Calculated properties

AlSb (space group F-43m), -3% (001) biaxial strain by GGA-PBE => directionally averaged hole effective mass (harmonic mean) 0.174 m0, strain energy 14.45 meV atom⁻¹, direction-averaged in-plane stress σip (positive for tension) -2.639 GPa [lab value: unstrained AlSb (F-43m): hole mass = 0.4 m_e]
Li2Co3TaO8 (space group R-3m) by PW91 => directionally averaged hole effective mass (harmonic mean) 2.720 m0
Al2GaIn2P5 (space group R3m), (10-10) plane strained biaxially by +1%, remaining dimensions unchanged by GGA-PBEsol => directionally averaged hole effective mass (harmonic mean) 0.232 m0, strain energy 2.517 meV atom⁻¹, direction-averaged in-plane stress σip (positive for tension) 1.777 GPa
InGaSSe, sheet by r²SCAN => directionally averaged hole effective mass (harmonic mean) 0.307 m0
spinel Cr2MgO4 by GGA-PBEsol (remark: not the ground state) => directionally averaged hole effective mass (harmonic mean) 3.069 m0, largest atomic spin magnetic moment 2.835 Bohr magnetons [lab value: ordered moment = 2.63 μB (for Cr, 4.2 K)]
Ti2ZrHfO8 (space group P422), uniaxial [110] strain of -4.5% by SCAN (remark: doubtful) => directionally averaged hole effective mass (harmonic mean) 3.608 m0
TiAl2SrO6 (space group R32), under 2.5 GPa by PW91 => directionally averaged hole effective mass (harmonic mean) 1.363 m0
GaIn3Sc3N7 (space group R3m) by SCAN => directionally averaged hole effective mass (harmonic mean) 0.483 m0
AsI3 (space group R-3), uniaxial [1-100] strain of -1.6% by PBEsol+D3(BJ) (remark: doubtful) => directionally averaged hole effective mass (harmonic mean) 1.096 m0
Mo3WS6Se2 (space group Cm), under 2 GPa by r²SCAN+D3(BJ) => directionally averaged hole effective mass (harmonic mean) 0.704 m0
rock-salt RbI (space group Fm-3m), at 4.5 GPa by rSCAN => directionally averaged hole effective mass (harmonic mean) 0.838 m0
Cs2KInI6 (space group Fm-3m), -1.2% biaxial strain in the (001) plane by GGA-PBE (remark: doubtful) => directionally averaged hole effective mass (harmonic mean) 1.137 m0